1. 60 nm thick Ge layer doped with 2×10²⁰ cm⁻³ P on a substrate with 1×10¹⁶ cm⁻³ Ga after annealing for 10000 s at 600 °C: VASP (r²SCAN) with the Fermi model active surface dopant concentration Ns 2.56 10¹⁹ cm⁻³